DFT results

TASK predicts that O_i point defect near the interface of a-HfO₂ on a-In₂O₃ (0.0 Å deep in amorphous HfO₂ measured from interface 1, +2 state with 1 Hf and 2 O neighbours, -2 state with 2 Hf and 1 In neighbours) (remark: one site in one model; not converged with the cell's size; the same calculation in HSE06 missed its lab check) has an effective correlation energy U for defect charge q = +1 of 0.58 eV, an effective correlation energy U for defect charge q = 0 of 0.99 eV and an effective correlation energy U for defect charge q = -1 of -0.62 eV.
rev-vdW-DF2 gives N₂O(a) → NO(a) + N(a) on the Ir(111) surface with a preadsorbed chlorine density of 7.8 atoms/nm² (A = 1.03 nm²) (remark: this method missed its lab check on clean surfaces' barriers; the layer rearranges into a higher form than its reference, and a lower one may exist; the search may have missed a lower arrangement of the layer; an earlier saddle may be higher) a reverse reaction barrier with respect to separately adsorbed products of 1.40 eV.
rev-vdW-DF2 predicts that an ordered monolayer of the amine C8H19N (R-NH2 → RNH2*, R = octyl) on bare Cu(110) substrate (coverage 5.58 molecules nm⁻², 1 per surface cell) (remark: this kind of calculation missed its lab check) has a monolayer thickness (top atom of the uncoated surface to top atom of the molecules, excluding H) of 12.2 Å.
r2SCAN gives an Sb-for-Ge substitution at the (Ge2O)≡Ge• dangling-bond site near Al₂O₃ on Ge(001) (0.8 Å deep in Ge, interface 1, top Al₂O₃/Ge(001) interface) (remark: one site in one model; not checked against measurements) a passivation reaction energy (negative if exothermic) exchanging atoms with rhombohedral Sb and Ge (Fermi level at mid-gap of Ge) of -0.03 eV.
PBEsol gives Y,Cl-codoped polar orthorhombic ZrO₂ (Pca2₁) with Y on 3.12% of cation sites and Cl on 1.56% of anion sites (fully relaxed Zr₃₁YO₆₃Cl supercell, one special quasi-random structure) (remark: not checked against measurements) a lattice constant a of 5.279 Å, a unit-cell dimension along the b axis of 5.076 Å and a cell parameter c of 5.089 Å.
r2SCAN molecular dynamics gives the recoil ejection of Si from the surface of Si₃N₄(10-10) (β), bare then modified, 2 N ⟶ 3 O at 3.0 nm⁻² (Si given 22.08 eV along the outward surface normal, 1 Si-N and 3 Si-O bonds to the rest of the surface, Δz = 1.04 Å below the highest atom, 1.32 nm² cell, 0 K, single run) a force on silicon directed back towards the surface at 4.48 fs of 10.30 eV/Å, a force on silicon directed back towards the surface at 9.55 fs of 3.40 eV/Å, a force on silicon directed back towards the surface at 14.19 fs of 3.09 eV/Å, a force on silicon directed back towards the surface at 20.14 fs of 4.45 eV/Å, a force on silicon directed back towards the surface at 26.73 fs of 5.77 eV/Å and a force on silicon directed back towards the surface at 33.18 fs of 5.12 eV/Å.
HSE06 + one-dimensional multiphonon theory gives a Bi atom occupying a Si lattice site in sinoite (Si₂N₂O) (net spin moment: 1 μB for charge 0, 0 μB for charge -1) (remark: other routes probably dominate; depends on where the coupling is taken; such values missed their lab check badly, and real capture can be far faster) a σp (direct multiphonon, 300 K, q = -1) of 3.1e-17 cm², a σp (direct multiphonon, 150 K, q = -1) of 2.3e-17 cm², a σp (direct multiphonon, 450 K, q = -1) of 5.7e-17 cm², a direct multiphonon hole capture coefficient at 300 K for the defect in charge state -1 of 2.4e-10 cm³/s and an Ea of the hole-capture cross-section σp(T) around 300 K (initial charge state q = -1) of 0.03 eV.
r2SCAN predicts that F-43m ZnTe with [Cu_Zn] = 1.1×10²¹ cm⁻³ (6.25% of Zn sites) (ordered neutral dopants, r2SCAN+rVV10 lattice parameters of the pristine host, spin-orbit coupling neglected) (remark: not checked against measurements) has an energy separation of the L valley from the lowest conduction band minimum in the undoped crystal of 0.355 eV and a conduction valley shift (EL − Ec)_doped − (EL − Ec)_undoped of -0.002 eV.
r2SCAN+rVV10 gives polar orthorhombic (Pca21) Hf0.5Zr0.5O2 with Si on 3.12% of the cation sites and Ce on 3.12% of the cation sites (stress-free, one quasi-random Hf15Zr15SiCeO64 cell, uniform polarization reversal with oxygen crossing the cation planes, through Pbcm) a VTS per cation of 32.73 Å3 and a computed energy gap (at the transition state) of 2.2 eV.
PBEsol ΔSCF on r2SCAN+rVV10 geometries predicts that a Zr atom (in C9H17N2Zr; bonded to 2 N and 5 C, and to F of the surface) of reacted ZrCp(NMe2)3 (split into C9H17FN2Zr (with F from the slab, with no bond to the surface) and C2H6N (on Si)) on α-cristobalite SiO2(101) with 4.9 F per nm² (coverage 0.61 per nm²) (remark: not checked against measurements; other products may be lower; less sure for a transition metal in a compound) has a shift in Zr 3d5/2 binding energy from Zr bonded to 3 N and 5 C in gas-phase ZrCp(NMe2)3 of 0.95 eV.
r2SCAN gives interstitial He (Heᵢ) diffusion in WC (space group #187) (highest saddle point on the [001] migration path, He adjacent to 3 C and 6 W) a partial charge on helium from Bader analysis of -0.18 e and a volume of the He atom's Bader basin of 2.8 Å3.
r2SCAN on HSE06 geometries gives a Mn atom occupying a Si lattice site in 3C-SiC (space group #216) (3C polytype, charge -1, spin 2, about Cs symmetry, nucleus: Mn with 4 C at 2.01 to 2.02 Å, part of the defect and with the most spin) (remark: transition-metal guests' couplings missed their lab check; the orbital term is left out, and may be large) an isotropic hyperfine constant a of ⁵⁵Mn of -33.8 MHz and an axial hyperfine constant b(⁵⁵Mn) (A∥ = A_iso + 2b) of 4.04 MHz.
transition-state theory on PBEsol gives a lone Zn adatom at a square-microfaceted A step on Rh(111) (remark: the same calculation in r2SCAN+rVV10 missed its lab check on barriers) a terrace hopping rate per path at 25 °C of 2.4e+10 s⁻¹ and a terrace hopping rate per path at 100 °C of 5.9e+10 s⁻¹.
PBE0-D3(BJ) on r2SCAN+rVV10 geometries predicts that the reaction Si-N + HCl → Si-Cl + H-N of one molecule with one Si-N bond in amorphous Hf₂Si₂O₅N₂ network (for one 1.75 Å bond between the attacked Si (bound to 2 O, 2 N) and the leaving N (bound to 3 Si, at 110° and 120° to the bond), selected for a low-energy transition state) (remark: a learned potential made the glass; the attacked bond doesn't fully break) has a computed supercell band gap at Γ in the product state of 4.94 eV.
PBE0-D3(BJ)//ωB97X-D3(BJ) predicts that the gas-phase protolysis Sc(MeCp)3 + CH3OH → Sc(CH3O)(MeCp)2 + MeCpH (MeCpH: 1-methylcyclopentadiene) (remark: the same calculation in ωB97M-V missed its lab check on activation energies) has an enthalpy barrier at 298 K with respect to the free reactants on the singlet potential energy surface of -36.4 kJ mol⁻¹.
PBEsol on rescaled r2SCAN geometries predicts that F trapped at a vacancy of Ta in Ta₄N₅ (space group #87) (F neighboring 2 Ta and 3 N, vacancy creation included, reference states: F₂(g) for added F, elemental tantalum for removed Ta) (remark: not checked against measurements) has a dissolution energy neglecting zero-point vibrations of 2.46 eV and an energy of dissolution (r2SCAN ZPVE included) of 2.50 eV.
optB88-vdW//rev-vdW-DF2 gives adsorbed Al(C₂H₅)₃ on the Al-terminated γ-phase TiAl(110) slab with a preadsorbed Cl coverage of 8.8 nm⁻² (A = 1.37 nm²) (remark: the same calculation in rev-vdW-DF2 missed its lab check on clean surfaces; the surface itself rearranges; the layer rearranges into a lower form than its reference; an adsorbed state may be short-lived; the search may have missed a lower arrangement of the layer; may include a further rebuilding of the surface; the layer is metastable) a ΔE_ads (negative for stable adsorption) of -0.86 eV.
r2SCAN+rVV10 gives zinc blende GaN with Be on 4.17% of the cation sites and Zr on 4.17% of the cation sites (stress-free, one quasi-random Ga44Be2Zr2N48 cell) a CN_eff(Ga) of 4.0, a mean bond length around Ga of 1.945 Å, a CN_eff(Zr) of 4.0, a mean bond length around Zr of 2.051 Å, a CN_eff(Be) of 4.0 and a mean bond length around Be of 1.824 Å.
ωB97M-V//ωB97X-D3(BJ) predicts that the gas-phase proton-transfer reaction GaF₂I + HI → GaFI₂ + HF has a quantum tunnelling correction factor at 100 °C from the Eckart model for the highest transition state of 1, a quantum tunnelling correction factor at 200 °C from the Eckart model for the highest transition state of 1, a quantum tunnelling correction factor at 300 °C from the Eckart model for the highest transition state of 1 and a quantum tunnelling correction factor at 400 °C from the Eckart model for the highest transition state of 1.
r2SCAN gives O-doped Ge (Fd-3m, 6.8×10²⁰ cm⁻³, 1.56 at.% substitutional O) (periodic array of neutral dopants, at the undoped r2SCAN lattice, site symmetry mm2, no spin-orbit coupling, conduction band edge taken at L) (remark: not checked against measurements; another form is close in energy, and other methods may prefer it; its carriers are neither clearly free nor bound; the valence band edge is ill-defined) a shift on doping of the fourth-lowest level into which the valence band edge splits of 0.377 eV and a spectral weight of the fourth-lowest level into which the valence band edge splits of 18 %.
RPBE on rescaled r2SCAN geometries gives interstitial B in TiSi2 (space group Cmcm) (most stable site, B next to 3 Si and 2 Ti, B taken from α-rhombohedral B) (remark: not checked against measurements) a dissolution energy neglecting zero-point vibrations of 2.17 eV.
HSE06 on r2SCAN geometries predicts that an In atom (bonded to 6 O; 3.67 Å from the defect) at interstitial H (charge -1; as H on metal; nearest metals Zn at 1.7 Å, In at 1.9 Å, Zn at 2.9 Å, Zn at 3.4 Å and Ga at 3.5 Å) in amorphous In-Ga-Zn oxide (In:Ga:Zn = 2:1:3) (remark: such values missed their lab check, which had only other elements; a learned potential made the glass; usually not the lowest form at this charge; includes a lasting rearrangement of the glass) has a ¹¹⁵In quadrupole coupling C_Q (eQV_zz/h) of -121 MHz.
PBEsol on HSE06 geometries gives a Mn atom occupying a Si lattice site in zinc-blende Si₀.₅Ge₀.₅ (an ordered alloy, charge -2, spin 5/2, about Td symmetry, nucleus: Si with 4 Ge at 2.37 to 2.41 Å, 3.94 Å from the atom with the most spin, mean of 12 alike) a spin-up minus spin-down electron count in the atom's Voronoi cell of 0.019 electrons.
LAK ΔSCF on r2SCAN geometries predicts that an O atom (neighbours Ga at 1.84 Å (which has 4 O), Ga at 1.87 Å (4 O), Ga at 1.97 Å (5 O); 3.14 Å from the defect) at an O vacancy (charge +2; the missing O was bonded to 3 Ga; nearest metals Ga at 1.5 Å, Ga at 2.0 Å, Ga at 2.8 Å, Ga at 3.0 Å and Ga at 3.4 Å) in Ga-Zn-O in the amorphous phase (Ga:Zn at. ratio 5:1) (remark: not checked against measurements; a learned potential made the glass; without the cell's charged background, about 0.2 eV higher per unit of positive charge) has an O 1s core-level binding energy shift relative to the O average in the defect-free film of -0.10 eV.